optB88-vdW predicts that Ir₃Co₄Pt (space group P4mm) has a density of states N(E) averaged over approximately E_F ± 0.4 eV of 1.347 states/eV per atom, a spin polarization around the Fermi energy of -15.81 % and a largest atomic spin magnetic moment of 1.628 μB. DFT (LDA) gives Ni substituting for Ag in AgGaTe2 (space group I-42d) (1 in 8) a net spin magnetisation per cell of 1 μB and a largest atomic spin magnetic moment of 0.647 μB. DFT (r2SCAN) predicts that the (101) face of BaRh₂Ge₂ (space group I4/mmm) (7.9 Å thin film) has a computed electronic band gap of 0.00 eV. DFT (r2SCAN) predicts that PdCu3 (space group P63/mmc) has a ΔH_f of -0.09 eV/atom. PBEsol+DMFT predicts that MnGa2O4 (space group C2/m) (remark: not the ground state) has a largest lasting magnetic moment of any d shell in the paramagnetic regime of 4.850 μB and a largest instantaneous d-electron local moment of 4.865 μB. DFT (PBEsol) gives a neutral Ti-site vacancy (V_Ti) in Ca₂TiIr₃ (space group P6₃/mmc) (pure-element reservoirs, 36-atom supercell) an E_f of 3.36 eV. TM gives the neutral He interstitial (Heᵢ) in Ba₅Ca (space group P4/mmm) (24-atom simulation cell, Ca-rich chemical potentials) (remark: doubtful: it includes the strain energy of another functional's geometry) an E_f of 0.60 eV. DFT (PBEsol) gives the (010) face of WRhPt₃Ni (space group Cmcm) (14.0 Å thin film) a surface energy σ of 1.70 J m⁻².